{"formula": "PtCuAl2", "sg": "P3m1", "xc": "SevenNet-0 (machine-learned potential)", "elastic stiffness constant C44 [GPa]": 28.96, "Poisson's ratio νH in the Hill approximation": 0.415, "polycrystalline longitudinal sound velocity [km s⁻¹]": 4.139, "transverse acoustic velocity vT in polycrystalline form [km s⁻¹]": 1.581, "θD from elastic constants [K]": 216.2}